Formula  Symmetry  Theory  Remark  NH3 dissociated-state energy with the fragments next to each other (r2SCAN meta-GGA) [eV]
(121)-oriented Sc3Cu4Ge4 surface  Immm  r2SCAN  on (121), nearest to Cu  -1.25